Computed values

Q: What does LAK on r2SCAN geometries give for an In atom (bonded to 6 O; to 5 O without the defect; 3.02 Å from the defect) at interstitial H (charge -1; as a hydroxyl; nearest metals In at 2.6 Å, Zn at 2.6 Å, Ga at 2.7 Å, Ga at 2.8 Å and In at 3.0 Å) in amorphous InGaZnO$_{4}$ (remark: such values missed their lab check, which had only other elements; a learned potential made the glass; metals trap two of the electrons, and in HSE06 such forms are almost never as stable as charge +1; includes a lasting rearrangement of the glass)?
A: The C_Q(¹¹⁵In) is -318 MHz.